ordered ZnSe0.25S0.75 (space group P-43m), Au in an interstitial position, alloy with ordered site occupancies by HSE06 hybrid DFT (remark: a lower state may be missing; spin-orbit coupling matters here, and is left out; less sure for a partly filled d or f shell; the host's gap may be too narrow; this method missed its lab check) → transition level above valence band (+1/-1) 2.75 eV, transition level below conduction band (+1/-1) 0.29 eV
amorphous 1:3:6 indium-gallium-zinc oxide, O atom (bonded to 1 In, 1 Ga and 2 Zn at 1.85 to 2.30 Å), undefected host, quenched structure no. 7 by HSE06 on r²SCAN geometries (remark: such values missed their lab check; a learned potential made the glass) → quadrupole coupling C_Q of ¹⁷O -4.21 MHz
rutile SnO2 (space group P4_2/mnm), Cd-on-Sn substitution, charge +1, spin 3/2, about C1 symmetry, nucleus: O with 2 Sn at 2.02 to 2.06 Å and 1 Cd at 2.14 Å, 2.76 Å from the atom with the most spin by HSE06 hybrid DFT → net p spin on the atom (in its PAW sphere) 0.180 electrons
non-crystalline ZrF4, reaction Zr(PMe3)* + PMe3(g) → Zr(PMe3)2* at a top Zr atom (originally bonded to 6 F), surface area of 1.39 nm² per cell by HSE06-D3(BJ)//r²SCAN+rVV10 (remark: not checked against measurements; a state may be metastable; one site of one small amorphous model) → reaction energy of the ligand's uptake -0.90 eV
(01-12) GaF3 at the fivefold site, reaction Ga(dmae)3* → Ga vacancy + Ga(dmae)3(g) (dmae = 2-dimethylaminoethoxide) at a top Ga atom (originally bonded to 5 F), surface area of 2.01 nm² per cell by r²SCAN+rVV10 (remark: not checked against measurements; a state may be metastable) → desorption energy of the etch product 6.65 eV
α-Al2O3, vacant Al site adjacent to a C-on-Al substitution, charge +3, spin 5/2, about C1 symmetry, nucleus: O with 3 Al at 1.86 to 1.94 Å, 8.9 Å from the atom with the most spin, mean of 2 alike by HSE06 hybrid DFT → principal ¹⁷O hyperfine value (smallest in size) 14.4 MHz, principal ¹⁷O hyperfine value (middle in size) 14.6 MHz, principal ¹⁷O hyperfine value (largest in size) -57.6 MHz, core-polarization part of the isotropic ¹⁷O hyperfine coupling 20.2 MHz
solution equilibrium [Bi(C2H5NO2)(OH)(H2O)3]^2+ + H2O <=> [Bi(C2H4NO2)(OH)(H2O)4]^+ + H^+ (water as solvent), ligand, in any protonation state: glycinate by ωB97M-V/SMD//B3LYP-D4 with 12 explicit outer waters (remark: this method missed its lab check; the method's mean absolute error on like measurements is 1.6 log units) → pKa at 25 °C 2.2, standard Gibbs energy of reaction at 25 °C 12.8 kJ/mol
bare (110)-oriented Mo, band of the C-H stretch of CH3 bonded to Mo and Si (the higher in wavenumber of 2 such; 2 modes per cell) at the reacting site before the step Cl* + SiMe3* → SiMe3Cl (earlier: SiMe3Cl dissociates at its bond to Cl), in-plane cell area of 1.1 nm² by r²SCAN+rVV10 (remark: not checked against measurements) → infrared intensity (per cell, field normal to the surface) 5.9 km/mol
GaN(0001), with three F for every four top Ga atoms, after replacing 2.9 N per nm² by 3 F each, removal of one surface atom as GaF3(g), 1.05 nm² cell by RPBE//r²SCAN+rVV10 (remark: not checked against measurements; a rebuilt layer, which a real surface needn't reach; an upper bound; the polar slab has an unscreened field) → removal energy (at the easiest site found, with any ligands taken from the surface) 0.11 eV
Mo(cyclo[CCHCHCHCH]) adsorbed on Si-terminated Mo3Si(110) precovered with 20.7 Si per nm², 1.35 nm² cell by rev-vdW-DF2 (remark: the surface itself rearranges; the layer rearranges into a lower form than its reference; an adsorbed state may be short-lived; the layer is metastable) → shortest bond from adsorbate Mo to surface Si 2.45 Å, shortest bond from adsorbate C to surface Si 1.90 Å, longest Mo-C bond length within the adsorbate 2.38 Å, longest C-C bond length within the adsorbate 1.46 Å
the reaction WO2Cl2(g) + 5 SiH2I2(g) → WSi2(s) + SiCl2(g) + 2 SiO(g) + 10 HI(g) by CCSD(T) with measured sublimation enthalpies and rev-vdW-DF2's formation energy of the solid → reaction enthalpy at 298 K 7.82 eV
amorphous In-Ga oxide (In:Ga = 1:5), O atom (neighbours Ga at 1.80 Å (which has 4 O), Ga at 1.84 Å (3 O); 3.26 Å from the defect) at an O vacancy holding one H (charge -1; as H on metal; the missing O was bonded to 1 In and 2 Ga; nearest metals Ga at 1.8 Å, In at 2.1 Å, Ga at 2.1 Å, Ga at 3.4 Å and Ga at 3.6 Å) by r2SCAN meta-GGA (remark: not checked against measurements; a learned potential made the glass; metals trap two of the electrons, and in HSE06 such forms are almost never as stable as charge +1; without the cell's charged background, about 0.2 eV higher per unit of positive charge; with the core hole its sign may differ) → initial-state O 1s binding-energy shift (relative to its element's mean in the defect-free film) -1.07 eV, initial-state O 1s binding-energy shift (relative to the same atom without the defect) -0.68 eV
C_O with an additional H near the a-SiO2/a-InGaZnO4 interface, model 2, in the amorphous SiO2, 1.7 Å away from interface 1 by TASK (remark: one site in one model; a metastable level in HSE06; the passivant doesn't stay bonded at the defect; includes a wider rearrangement of the stack; an unsure charge correction; the same calculation in HSE06 missed its lab check) → transition level above valence band of amorphous InGaZnO4 (+4/+3) 1.28 eV
4H-SiC, P-on-Si substitution adjacent to a Ga-on-Si substitution, 4H polytype, charge state 0, point group Cs by RPBE at r²SCAN's lattice → mean distance from P to 4 C neighbours (for the defect's P) 1.816 Å
an N vacancy near the interface of SiO2 on Si3N4 (model 2), 4.9 Å into the amorphous Si3N4 from interface 2, at a site bonded to 3 Si, Fermi level at the VBM of amorphous Si3N4, against N2 molecules by HSE06 hybrid DFT (remark: one site in one model; its rebonding leaves an atom further out short of a bond; not checked against measurements) → formation energy (charge +3) -1.48 eV
AlN, Sc-on-Al substitution adjacent to a C-on-N substitution, charge 0, spin 1/2, about C3v symmetry, nucleus: Sc with 3 N at 2.04 to 2.05 Å and 1 C at 2.12 Å, part of the defect, 2.12 Å from the atom with the most spin by HSE06 hybrid DFT (remark: not checked against measurements) → quadrupole coupling eQVzz/h of ⁴⁵Sc -27.1 MHz, field-gradient asymmetry η 0.00
surface step TiCl4* + H* → TiCl3* + HCl* on the Si/Ti-terminated (0001) face of Ti5Si3 by optB88-vdW//rev-vdW-DF2 (remark: the same calculation in rev-vdW-DF2 missed its lab check; the program warned about an electronic state; a much lower path may exist; the path's real top is probably higher; only an estimate, as no saddle converged) → activation barrier from the separately adsorbed reactants 2.58 eV
GaAs, Ga on the As site adjacent to a B-on-Ga substitution, charge -1, spin 1/2, about Cs symmetry, nucleus: B with 1 Ga at 2.12 Å and 3 As at 2.15 Å, part of the defect, 2.12 Å from the atom with the most spin by HSE06 hybrid DFT (remark: in a test radical the isotropic part was over 25% off the all-electron value) → isotropic ¹¹B hyperfine coupling a -9.61 MHz, axial ¹¹B hyperfine coupling b (A∥ = a + 2b) -0.21 MHz
bare InP(110) surface, band of the antisymmetric C-H stretch of CH3 bonded to N (the lower in wavenumber of 2 such; one mode per cell) at the reacting site after the step SiMe3(NMe2) → SiMe3* + NMe2*, in-plane cell area of 1.5 nm² by DFT (PBEsol) (remark: not checked against measurements; the product may have lower forms) → infrared intensity (per cell, field normal to the surface) 59 km/mol
IrO2 (space group P4_2/mnm), V_Ir–Ar complex, Ar coordination: 6 O, includes vacancy creation, reference states: gaseous Ar, pure element for removed Ir by PBEsol on rescaled r²SCAN geometries (remark: not checked against measurements) → solution energy (without zero-point energy) 7.49 eV, solution energy (with zero-point energy from r2SCAN) 7.54 eV
O vacancy with added NH near the interface of SiO2 on the polar faces of GaN, interface 1 between GaN (Ga face, (0001)) and amorphous SiO2, 0.7 Å into the SiO2 by HSE06 hybrid DFT (remark: one site in one model; not checked against measurements) → binding energy (positive if bound) relative to a free NH radical (charge +2 before and after) 2.98 eV, binding energy (positive if bound) relative to a free NH radical (charge +1 before and after) 4.95 eV, binding energy (positive if bound) relative to a free NH radical (charge 0 before and after) 6.28 eV, binding energy (positive if bound) relative to a free NH radical (Fermi level at the VBM of GaN) 2.98 eV, binding energy (positive if bound) relative to a free NH radical (Fermi level at mid-gap of GaN) 5.97 eV, binding energy (positive if bound) relative to a free NH radical (Fermi level at the CBM of GaN) 6.28 eV
(2,4-dimethylpentadienyl)(ethylcyclopentadienyl)ruthenium adsorbed on bare θ-TaN(0001), ending in Ta, molecularly adsorbed at 1.12 per nm² by r²SCAN+rVV10 (remark: the program warned about an electronic state; partly dissociated, with a bond stretched by over 18%; the surface is metastable, as it has a lower form; at best metastable, as a reacted form is lower in r2SCAN+rVV10) → largest change in Ru-C bond length on adsorption 2.027 Å, largest change in C-H bond length on adsorption 0.146 Å, largest change in C-C bond length on adsorption 0.103 Å
2-atom Pt cluster on TiN(111) capped by 1 ML F occupying the N sites of the following layer, lowest-energy motif found, surface reactions not excluded by r²SCAN+rVV10 (remark: this method missed its lab check; may include a change of the surface itself; it reacts with the surface, and a lower structure may well be missing; an idealized termination) → binding energy per atom against isolated adatoms (positive if bound) 0.49 eV
amorphous Al2O3 on amorphous InGaZn4O7, O atom (bonded to 1 Al at 1.88 Å, 1 Ga at 1.90 Å and 2 Zn at 2.01 to 2.06 Å; 0.2 Å into the amorphous Al2O3 from the interface) in a stack by HSE06 ΔSCF (remark: atoms' shifts narrowly missed their lab check; one small model of the interface) → core-level O 1s binding-energy shift (relative to the mean line inside the amorphous Al2O3) 0.43 eV
Al2Sc (space group Fd-3m), free-standing [110] nanowire (d = 0.62 nm), modeled as a periodic Al6Sc3 cell of 9 atoms by r2SCAN meta-GGA (remark: magnetic here, unlike the bulk, perhaps spuriously; functionals differ widely on its moments) → largest atomic magnetic moment 0.49 μB, lowest atomic magnetic moment (negative if opposed to the largest) -0.02 μB, net sum of the atomic magnetic moments (per 9-atom cell) 0.73 μB
dissociation of adsorbed CH4 into CH3* and H* on Al-terminated Ni2Al3(10-11) by rev-vdW-DF2 → C-H distance in the transition state (breaking bond) 1.45 Å, magnitude of the transition state's imaginary frequency (rigid slab) 1303 cm-1, net Bader charge on the adsorbate in the transition state -0.71 e, zero-point correction to the forward barrier -0.15 eV
Ru(0001), with a quarter layer of O in hcp hollows (2×2), surface Ru atom (bonded to O and 9 Ru, and to S of the adsorbate; 1.1 Å below the adsorbate-free surface's top heavy atom; one of 2 alike) beside intact adsorbed SO2, coverage 0.99 per nm² by RPBE ΔSCF on r²SCAN+rVV10 geometries → core-level Ru 3d5/2 binding energy (from the Fermi level, calibrated to one measured line) 280.03 eV, core-level Ru 3d5/2 binding-energy shift (relative to the substrate's own line) 0.04 eV
amorphous GaZnO_x (Ga/Zn = 1/5), Zn atom (bonded to 3 O and 1 H; to 4 O without the defect; 1.71 Å from the defect) at interstitial H (charge -1; as H on metal; nearest metals Zn at 1.6 Å, Zn at 1.7 Å, Zn at 2.5 Å, Zn at 3.0 Å and Ga at 3.0 Å) by HSE06 on r²SCAN geometries (remark: such values missed their lab check; a learned potential made the glass; usually not the lowest form at this charge; includes a lasting rearrangement of the glass) → quadrupole coupling C_Q of ⁶⁷Zn -15.8 MHz
polar o-HfO2 with 6.25% of the cations replaced by La and 1.56% of the O sites left vacant as compensation, film orientation (111), biaxial strain -1%, one Hf30La2O63 SQS, switching path: uniform, via Pbcm, oxygen through the cation planes by r2SCAN meta-GGA (remark: the same calculation in r2SCAN+rVV10 missed its lab check; real films switch at far lower fields) → intrinsic coercive field from the path's steepest slope (forward) 18.0 MV/cm, intrinsic coercive field from the path's steepest slope (backward) 17.7 MV/cm
a Ga dangling bond (backed by three As) with added OH near the interface of Al2O3 on In0.5Ga0.5As(110), 1.1 Å into the In0.5Ga0.5As from interface 1, the upper (110) face of In0.5Ga0.5As against Al2O3 by HISS (remark: one site in one model; the site was built around H, so may be tight; a lower structure may be missing; the passivant also bonds to other atoms; not checked against measurements) → binding energy (positive if bound) relative to a free OH radical (charge 0 before and after) 4.70 eV, binding energy (positive if bound) relative to a free OH radical (Fermi level at the VBM of In0.5Ga0.5As) 3.53 eV, binding energy (positive if bound) relative to a free OH radical (Fermi level at mid-gap of In0.5Ga0.5As) 3.95 eV, binding energy (positive if bound) relative to a free OH radical (Fermi level at the CBM of In0.5Ga0.5As) 4.36 eV
non-crystalline Ta3N5, one He atom, at one cell's bottleneck, in a ring of 5 Ta and 5 N atoms, centred 1.65 Å from the nearest atom of the undisturbed glass, closest contact He to Ta 2.02 Å, at the transition state by r²SCAN+rVV10 (remark: a learned potential made the glass; bonds of the glass change) → harmonic wavenumber of the guest with the glass held still (highest mode) 800 cm-1, harmonic wavenumber of the guest with the glass held still (2nd highest mode) 720 cm-1
Si, Li in an interstitial position adjacent to a substitutional Pt dopant, charge 0, spin 1/2, about C1 symmetry, nucleus: Si with 3 Si at 2.35 to 2.38 Å, 1 Pt at 2.36 Å and 1 Li at 2.67 Å, 2.36 Å from the atom with the most spin by DD-PBE0 on HSE06 geometries (remark: the ground state is unsure) → net spin on the atom (in its Voronoi cell) 0.160 electrons